DFT results

DD-PBE0 on HSE06 geometries run on C (space group #227), complex of a C vacancy and substitutional Mg, charge -1, spin 3/2, about C2h symmetry, nucleus: C with 4 C at 1.54 to 1.55 Å, 2.42 Å from the atom with the most spin, mean of 4 alike (remark: the ground state is unsure) finished: ¹³C isotropic hyperfine parameter a_iso = 7.76 MHz, dipolar ¹³C hyperfine coupling constant T (A∥ = a_iso + 2T) = 1.43 MHz, ∫(ρ↑ − ρ↓) dV over the atom's Voronoi cell = 0.030 electrons
PBEsol on HSE06 geometries run on 4H-SiC, complex of Ti on the Si site and Cl on the C site, 4H polytype, charge 0, spin 1/2, on the quasi-cubic site of C and the quasi-cubic site of Si, about Cs symmetry, nucleus: C with 3 Si at 1.83 to 1.84 Å and 1 Ti at 2.03 Å, 2.03 Å from the atom with the most spin, mean of 2 alike (remark: the ground state is unsure) finished: ¹³C isotropic hyperfine parameter a_iso = -6.62 MHz, dipolar ¹³C hyperfine coupling constant T (A∥ = a_iso + 2T) = 2.68 MHz, ∫(ρ↑ − ρ↓) dV over the atom's Voronoi cell = 0.031 electrons